First-principles data

surface reaction CF3CO_ads → CCF3_ads + O_ads on Ir(111) with 5.8 × 10¹⁴ cm⁻² of preadsorbed O, lateral cell area: 1.03 nm² / r2SCAN+rVV10//rev-vdW-DF2 (remark: the same calculation in rev-vdW-DF2 missed its lab check on clean surfaces' barriers; the barrier may be too high, as the path starts above the reactants' lowest state) / intrinsic activation energy of the surface step, from the adsorbed reactant: 1.96 eV / reverse barrier height, Eb,rev, from products at infinite separation on the surface: 1.86 eV / transition-state energy relative to that on the clean surface, both referenced to the gas phase: 0.76 eV
reaction Rh(MeCp)(chd)* → Rh(chd)* + (MeCp)* on Rh(211) precovered with 7.3 CO per nm², 1.78 nm² cell, chd: 1,3-cyclohexadiene / RPBE//rev-vdW-DF2 (remark: the reactant is unbound in this method, so this means little) / intrinsic activation energy of the surface step, from the adsorbed reactant: 1.54 eV